At the perturbation theory (r2SCAN) level, TaCu3Po4 (P-43m) (temperature: 600, bands: hse06, carriers: electrons, doping: 19) shows an ε∞ (AMSET input) of 9.9.

At the r2SCAN meta-GGA level, Y3CS (C2, monoclinic) (spin-orbit: if heavy) shows a logarithmic moment ω_log of the Eliashberg spectral function at the r2SCAN level, after any spin-orbit correction of 22.2 meV and a λep⟨(ħω)²⟩ in r²SCAN, including any correction for spin–orbit coupling of 228 meV².

At the r2SCAN, quasi-harmonic to first order level, ZnPtO2 (P4_2/mmc, tetragonal) shows a mode-averaged Grüneisen parameter at 300 K calculated with the r²SCAN functional of 0.60 and a r2SCAN thermal pressure coefficient at 300 K of 1.55 MPa/K.

At the r2SCAN+U level, TiV2O7 (P1, triclinic) shows an E_f of -2.56 eV atom⁻¹.